According to PW91, Ir3HgN in Pm-3m has a calculated bandgap of 0.0 eV.

At the revPBE level, ZrTiN2 in R-3m shows a calculated bandgap of 0.0 eV.

According to LAK, AlSbO4 in P3_121 has a calculated bandgap of 3.5 eV.

At the GW (G0W0@PBE) level, ordered W0.5Mo0.5Te2 in P-6m2 (+3% isotropic strain within the (0001) plane) shows a calculated bandgap of 0.8 eV.

According to LDA, K2S2O4ClF in Pm ([100] axis strained by -3%, remaining dimensions unchanged) has a calculated bandgap of 1.6 eV.

At the WC level, a freestanding sheet of YLaTe6 shows a calculated bandgap of 0.0 eV.

According to PBE, NbYO4 in I-4m2 has a calculated bandgap of 1.8 eV. Experimentally, NbYO4 (C2/c) has an optical gap of 4.3 eV (luminescence excitation spectrum).

According to HSE06, InSc2N3 in C2/m (applied [010]–[001] shear of +5.4%) has a calculated bandgap of 2.5 eV.

At the PBE level, Ga2InP3 in Imm2 (at p = 1 GPa) shows a calculated bandgap of 1.5 eV.

According to PBE, InKS2 in R-3m (+0.75% isotropic strain within the (0001) plane) has a calculated bandgap of 2.0 eV.

At the r²SCAN level, W3NbS8 in P-6m2 (at p = 1.5 GPa) shows a calculated bandgap of 0.0 eV.

According to PBEsol, Ga8N5P3 in P3m1 has a calculated bandgap of 0.0 eV.

According to HSE06@PBE, CdZn2Mg3O6 in Pm has a calculated bandgap of 2.8 eV.

According to PBE, Hg2SrSi2 in Imm2 (-1.2% isotropic strain within the (001) plane) has a calculated bandgap of 0.0 eV.

According to PBE, orthorhombic perovskite TaNaO3 in Pnma ([001] axis strained by +2%, remaining dimensions unchanged) has a calculated bandgap of 2.5 eV. As measured, unstrained TaNaO3 (perovskite, Pnma) has a band gap of 3.96 eV.

According to PBE0, ZrSiC2 in P6_3mc has a calculated bandgap of 2.2 eV.